atomic N adsorbed on hydroxylated monoclinic ZrO2(001), with 7.5 bridging OH per nm², coverage 0.93 per nm²
functional: r²SCAN+rVV10
remark: a bond of the surface opens
shortest bond from adsorbate N to surface Zr: 2.14 Å
shortest bond from adsorbate N to surface O: 1.31 Å
shortest hydrogen bond (O-H···N, from the surface's H to the acceptor): 2.21 Å